First-principles data

tetragonal Ga3Co2Fe [P4/mmm], (001)-plane biaxial strain: +3% by SevenNet-0 (machine-learned potential) -> cell volume per atom 12.4 A^3/atom
cubic Cu4AuEr [F-43m] by PBEsol -> maximum spin magnetic moment on a single atom 2.594 μ_B
Co2TaSi2 [I4/mmm] by SG4 -> electronic DOS in a window of about ±0.2 eV centered on the Fermi energy 0.468 states/eV per atom
monoclinic Al8AuPd7 [Cm] by r2SCAN -> heat of formation -0.70 eV per atom
trigonal Sr2BO3Br [P321] by LAK -> conduction-band effective mass 0.53 mₑ
orthorhombic SbS3 [Cmcm] by rVV10 -> heat of formation -0.16 eV per atom
cubic Fe3As [Pm-3n] by HSE06 -> cell volume per atom 13.1 A^3/atom
trigonal Ga2Mg2O2Se3 [P-3m1] by optPBE-vdW -> isotropic shear modulus μ (Hill approximation) 12.93 GPa, VRH Young's modulus 35.00 GPa, C11 83.23 GPa, C12 57.44 GPa, C13 13.21 GPa, C33 53.31 GPa